amorphous In-Zn oxide (In:Zn = 1:5), O atom (neighbours Zn at 1.91 Å (which has 3 O), Zn at 2.01 Å (3 O), In at 2.18 Å (5 O), In at 2.26 Å (5 O); 2.08 Å from the defect) at an O vacancy holding one H (charge -1; as H on metal; the missing O was bonded to 1 In and 3 Zn; nearest metals Zn at 1.8 Å, Zn at 2.2 Å, In at 2.3 Å, Zn at 2.5 Å and Zn at 3.1 Å) by DFT (r2SCAN) (remark: such values missed their lab check; a learned potential made the glass; it may ionize in a larger cell; metals trap two of the electrons, and in HSE06 such forms are almost never as stable as charge +1) -> ¹⁷O C_Q 2.44 MHz, quadrupolar asymmetry parameter ηQ 0.31
vacant O site near the boundary between non-crystalline HfO2 and non-crystalline InGa3Zn2O8, 3.0 Å into the amorphous HfO2 from interface 2, at a site bonded to 3 Hf by TASK (remark: one site in one model; one charge is only metastable; the same calculation in HSE06 missed its lab check) -> trap energy ET − EV for the +1/0 transition, with respect to the a-InGa3Zn2O8 valence band 3.10 eV
methylated amorphous SiO2 (a model of SiOCH), with 2.8 Si-CH3 and 1.4 OH per nm², reaction O-[C3H9Si]* + Ir(acac)3 → O-Ir(acac)2* + [C3H9Si]acac (Ir(acac)3 = tris(acetylacetonato)iridium) at a full inhibitor layer of (dimethylamino)trimethylsilane (bound by SiMe3(NMe2) + H* → SiC3H9* + C2H7N; 0.7 per nm²), 1.45 nm² cell, gas at 10 Pa by transition-state theory on r2SCAN+rVV10 (remark: not checked against measurements; crowded by its periodic images; from a constrained structure, not a true saddle; one patch of a glass that a learned potential made; the slab may have a lower form; with estimated vibrations) -> log10 of the forward prefactor in s⁻¹ at 250 °C, with the adsorbed state as the initial state 10.5, base-10 logarithm of the unimolecular rate constant from the adsorbed state in s⁻¹ at 250 °C -29.8
gas-phase oxidative addition of CH4 to Ru(CO)4 to form RuH(CH3)(CO)4 by transition-state theory with Eckart tunneling on ωB97M-V//ωB97X-D3(BJ) (remark: this method missed its lab check on rates; may be far slower at low pressure) -> high-pressure-limit log₁₀(reaction efficiency per collision) at 100 °C -10.7, high-pressure-limit log₁₀(reaction efficiency per collision) at 200 °C -9.3, high-pressure-limit log₁₀(reaction efficiency per collision) at 300 °C -8.4, high-pressure-limit log₁₀(reaction efficiency per collision) at 400 °C -7.7
Si(SiH3)2F–SiH3 in aqueous solution, before any attack on the bond shown by the dash by B3LYP-D4/C-PCM -> Si-Si bond distance (bond to the leaving group) 2.353 Å
a-Si3N4 surface bearing 4.3 NH2 groups and 4.3 NH groups per nm², reaction [C2H3O2]* + Ru(EtCp)(dmpd) → dmpd* + [C2H3O2]Ru(EtCp) (Ru(EtCp)(dmpd) = (2,4-dimethylpentadienyl)(ethylcyclopentadienyl)ruthenium) at a full inhibitor layer of acetic acid (bound by AcOH + NH2* → C2H3O2* + NH3; 4.3 per nm²), 1.16 nm² cell, gas at 10 Pa by transition-state theory on ωB97M-V//r2SCAN+rVV10 (remark: not checked against measurements; from a constrained structure, not a true saddle; its edge-sharing tetrahedra may be unusually reactive; one patch of a glass that a learned potential made; the final products' energy is unknown; the slab has a lower form; with estimated vibrations) -> log10 of the net rate per site in s⁻¹ at 150 °C, for this reaction in the absence of competing ones -54.1, log10 of the net rate per site in s⁻¹ at 250 °C, for this reaction in the absence of competing ones -43.9, log10 of the net rate per site in s⁻¹ at 350 °C, for this reaction in the absence of competing ones -36.9
gas-phase dissociative electron attachment e⁻ + AlEtCl2 → AlCl2⁻ + C2H5 by CCSD(T)//ωB97X-D3(BJ) (remark: not checked against measurements) -> Eth (thermochemical, 0 K) 1.01 eV
TiN(111) capped with a complete NH layer in place of the next N layer, aniline adsorbed, 0.93 nm² cell by transition-state theory on rev-vdW-DF2//r2SCAN+rVV10 (remark: not checked against measurements) -> molecular desorption activation energy from the local Arrhenius slope at 250 °C 0.39 eV, log10 of the first-order rate constant for molecular desorption in s⁻¹ at 150 °C 11.8, log10 of the first-order rate constant for molecular desorption in s⁻¹ at 250 °C 12.7
CH3C(CH)OH adsorbed on RhAl(110) exposing both Al and Rh atoms by RPBE//rev-vdW-DF2 (remark: the same calculation in rev-vdW-DF2 missed its lab check) -> formation energy relative to CH4(g), H2O(g) and H2(g) 4.07 eV
the reaction CH3NH2* → CH3* + NH2* on Mo(111) by rev-vdW-DF2 (remark: not checked against measurements) -> reaction energy with each species adsorbed separately -0.98 eV
non-crystalline HfO2 with 6.7 surface OH groups per square nanometer, full inhibitor layer of butanethiol (bound by BuSH + OH* → C4H9S* + H2O), 1.19 nm² cell, 3.3 molecules per nm² by ωB97M-V//r2SCAN+rVV10 (remark: r2SCAN+rVV10 missed its lab check on layers' densities and losses; one patch of a glass that a learned potential made) -> mean reaction energy per molecule -0.18 eV, re-adsorption reaction energy of the least strongly bound molecule -0.14 eV
polar orthorhombic (space group No. 29) Hf0.5Zr0.5O2 with Al on 6.25% of cation sites, compensating V_O on 1.56% and uncompensated V_O on 1.56% of O sites, stress-free, one quasi-random Hf15Zr15Al2O62 cell by hybrid DFT (HSE06) (remark: not checked against measurements) -> calculated band-gap energy (counting any defect levels) 2.24 eV